Pd4FeTa (Cmmm) by r2SCAN (remark: doubtful: it includes the strain energy of another functional's geometry) -> formation energy -0.29 eV/atom
Ti2VZrSi4 (Pmmm) by r2SCAN -> calculated band gap 0.00 eV
SnCd3S3Se (P4/mmm), at the lattice parameters of Cd3ZnS3Se by MS2 -> density of states within about 0.2 eV of the Fermi level 0.148 states/eV per atom
Ti3VCrN5 (R3m) by optB86b-vdW -> density of states within about 0.2 eV of the Fermi level 0.487 states/eV per atom, spin polarisation near the Fermi level 0.48 %, largest spin moment on one atom 2.098 μB